[r2SCAN on r2SCAN+rVV10 geometries] amorphous HfO2 surface with OH at an areal density of 6.7 nm⁻², Cl atom (in ClF, which has no bond to the surface; bonded to F) of reacted ClF3 (split into ClF (with no bond to the surface) and 2 × F (on Hf)), surface concentration Γ = 0.84 nm⁻² (remark: one small patch, and a learned potential made the glass; other products may be lower; less sure, as electrons probably drifted into a level that the hole pulls down): QTAIM charge of Cl in the presence of the core hole, including the hole's charge = 0.71 e, gain in QTAIM electron population of the adsorbate due to the core hole (exaggerates the charge transfer) = 0.34
[ωB97M-V//ωB97X-D3(BJ)] gas-phase dissociation Al(EtCp)Me⁺ → AlMe + EtCp⁺ (remark: not checked against measurements; a ground state's spin is unsure): ΔE_diss(0 K) = 5.02 eV
[HSE06] bixbyite In2O3 (space group Ia-3), P on O's site, net spin 1 μB at charge +4 and 0 μB at charge +3 (remark: it has rearranged away from the named sites; one charge is never the lowest (negative U); such values missed their lab check): E(q = +4, Req of q = +3) − E(q = +4, Req of q = +4) = 1.10 eV, E(q = +3, Req of q = +4) − E(q = +3, Req of q = +3) = 0.79 eV
[ωB97X-D3(BJ)] gaseous IrOBr3⁻, doublet, anion of: tribromooxoiridium: r(Ir-O) = 1.699 angstrom, shortest distance from the central iridium atom to a ligand bromine atom = 2.404 angstrom, maximum Ir–Br distance (central atom to ligand) = 2.459 angstrom, minimum Br-Ir-Br angle = 91 deg, θ_max(Br–Ir–Br) = 160 deg, smallest angle between Ir–Br and Ir–O bonds at the same Ir atom = 96 deg